Mn3SnCl8 (manganese tin chloride) (R-3m) was studied in r²SCAN+U+rVV10, where its average QTAIM charge of Mn equals 1.45 e, its average QTAIM charge of Sn equals 1.33 e and its average QTAIM charge of Cl equals -0.71 e. Ca5Rh intermetallic (Pnma) was studied in DFT-r2SCAN, where its average QTAIM charge of Ca equals 0.73 e and its average QTAIM charge of Rh equals -3.67 e. Y2Mn2C3 (yttrium manganese carbide) (C2/m) was studied in DFT-r2SCAN, where its average QTAIM charge of Y equals 1.75 e, its average QTAIM charge of Mn equals 0.76 e and its average QTAIM charge of C equals -1.68 e. SrAm2Ti2O7 (strontium americium titanium oxide) (I4/mmm) was studied in r²SCAN+U, where its average QTAIM charge of Sr equals 1.62 e, its average QTAIM charge of Am equals 1.68 e, its average QTAIM charge of Ti equals 2.28 e and its average QTAIM charge of O equals -1.36 e. Within DFT-r2SCAN, CaY2Au2 intermetallic (P4/mbm) is found to have an average QTAIM charge of Ca of 1.20 e, an average QTAIM charge of Y of 1.60 e and an average QTAIM charge of Au of -2.20 e. Pt4Ga3Al intermetallic (R3) was studied in DFT-r2SCAN, where its average QTAIM charge of Pt equals -1.14 e, its average QTAIM charge of Ga equals 0.81 e and its average QTAIM charge of Al equals 2.15 e. D022 ZrAl3 (I4/mmm) was studied in DFT-r2SCAN, where its average QTAIM charge of Zr equals 0.88 e and its average QTAIM charge of Al equals -0.29 e. CaSiO3 (C2/c) was studied in DFT-r2SCAN, where its average QTAIM charge of Ca equals 1.63 e, its average QTAIM charge of Si equals 3.31 e and its average QTAIM charge of O equals -1.65 e. Fe3OF5 (Pm) was studied in r²SCAN+U, where its average QTAIM charge of Fe equals 1.73 e, its average QTAIM charge of O equals -1.23 e and its average QTAIM charge of F equals -0.80 e. Within DFT-r2SCAN, Nb4Ta2C3S3 (C2/c) is found to have an average QTAIM charge of Ta of 1.77 e, an average QTAIM charge of Nb of 1.51 e, an average QTAIM charge of C of -1.93 e and an average QTAIM charge of S of -1.27 e. Within r²SCAN+U, Na2FeTcF8 (sodium iron technetium fluoride) (Cmmm) is found to have an average QTAIM charge of Na of 0.91 e, an average QTAIM charge of Fe of 1.58 e, an average QTAIM charge of Tc of 2.42 e and an average QTAIM charge of F of -0.73 e. Within DFT-r2SCAN, KNa3Ag2As2 (potassium sodium silver arsenide) (Pm) is found to have an average QTAIM charge of K of 0.72 e, an average QTAIM charge of Na of 0.82 e, an average QTAIM charge of Ag of -0.28 e and an average QTAIM charge of As of -1.31 e. La2RhGa4Sn2 intermetallic (I4/mmm) was studied in DFT-r2SCAN, where its average QTAIM charge of La equals 1.35 e, its average QTAIM charge of Rh equals -0.79 e, its average QTAIM charge of Ga equals -0.27 e and its average QTAIM charge of Sn equals -0.42 e. Fe5Si3 (iron silicide) (Cmmm) was studied in DFT-r2SCAN, where its average QTAIM charge of Fe equals -0.20 e and its average QTAIM charge of Si equals 0.34 e. Within DFT-r2SCAN, Re2N (rhenium nitride) (P6_3/mmc) is found to have an average QTAIM charge of Re of 0.68 e and an average QTAIM charge of N of -1.35 e. Within DFT-r2SCAN, Y3RhGa3Ge2 (P-62m) is found to have an average QTAIM charge of Y of 1.61 e, an average QTAIM charge of Rh of -1.33 e, an average QTAIM charge of Ga of -0.12 e and an average QTAIM charge of Ge of -1.57 e. CrCuP2S6 (P2_1/c) was studied in r²SCAN+rVV10, where its average QTAIM charge of Cu equals 0.56 e, its average QTAIM charge of Cr equals 1.40 e, its average QTAIM charge of P equals 1.20 e and its average QTAIM charge of S equals -0.72 e. Within DFT-r2SCAN, TiW intermetallic (P4/nmm) is found to have an average QTAIM charge of Ti of 0.90 e and an average QTAIM charge of W of -0.90 e. Within r²SCAN+U, CoSb3(PO4)6 (P1) is found to have an average QTAIM charge of Co of 1.95 e, an average QTAIM charge of Sb of 3.31 e, an average QTAIM charge of P of 3.91 e and an average QTAIM charge of O of -1.47 e. Within DFT-r2SCAN, LiCuNpS3 (lithium copper neptunium sulfide) (Cmcm) is found to have an average QTAIM charge of Li of 0.93 e, an average QTAIM charge of Cu of 0.43 e, an average QTAIM charge of Np of 1.98 e and an average QTAIM charge of S of -1.11 e. Within DFT-r2SCAN, MgIrO4 (Pnc2) is found to have an average QTAIM charge of Mg of 1.77 e, an average QTAIM charge of Ir of 2.26 e and an average QTAIM charge of O of -1.01 e. V2CP MAX phase was studied in DFT-r2SCAN, where its average QTAIM charge of V equals 1.39 e, its average QTAIM charge of C equals -1.71 e and its average QTAIM charge of P equals -1.07 e. Within r²SCAN+U, Cr3O8 (chromium oxide) (Pnnm) is found to have an average QTAIM charge of Cr of 2.20 e and an average QTAIM charge of O of -0.82 e. Within DFT-r2SCAN, Mg2HfPt intermetallic (F-43m) is found to have an average QTAIM charge of Mg of 1.50 e, an average QTAIM charge of Hf of 1.11 e and an average QTAIM charge of Pt of -4.11 e. Within DFT-r2SCAN, SrAgSn3 intermetallic (Cmcm) is found to have an average QTAIM charge of Sr of 1.45 e, an average QTAIM charge of Ag of -0.60 e and an average QTAIM charge of Sn of -0.28 e. Ca2Ni21B6 (calcium nickel boride) (Fm-3m) was studied in DFT-r2SCAN, where its average QTAIM charge of Ca equals 1.22 e, its average QTAIM charge of Ni equals -0.02 e and its average QTAIM charge of B equals -0.32 e. Within DFT-r2SCAN, Ca3UO6 (calcium uranium oxide) (P2_1/c) is found to have an average QTAIM charge of Ca of 1.60 e, an average QTAIM charge of U of 2.93 e and an average QTAIM charge of O of -1.29 e. TaGdNaKO5 (P4/nmm) was studied in DFT-r2SCAN, where its average QTAIM charge of K equals 0.85 e, its average QTAIM charge of Na equals 0.87 e, its average QTAIM charge of Gd equals 2.20 e, its average QTAIM charge of Ta equals 2.83 e and its average QTAIM charge of O equals -1.35 e. Sr3AsN (Pnma) was studied in r²SCAN+rVV10, where its average QTAIM charge of Sr equals 1.37 e, its average QTAIM charge of As equals -2.07 e and its average QTAIM charge of N equals -2.04 e. CrFe2PtN (P4/mmm) was studied in DFT-r2SCAN, where its average QTAIM charge of Cr equals 1.15 e, its average QTAIM charge of Fe equals 0.88 e, its average QTAIM charge of Pt equals -1.34 e and its average QTAIM charge of N equals -1.58 e. Within r²SCAN+rVV10, In2Pa2S5 (indium protactinium sulfide) (Cmce) is found to have an average QTAIM charge of In of 0.71 e, an average QTAIM charge of Pa of 2.13 e and an average QTAIM charge of S of -1.13 e. Within DFT-r2SCAN, CaRh2Bi2 intermetallic (P2_1/m) is found to have an average QTAIM charge of Ca of 1.45 e, an average QTAIM charge of Rh of -0.78 e and an average QTAIM charge of Bi of 0.06 e.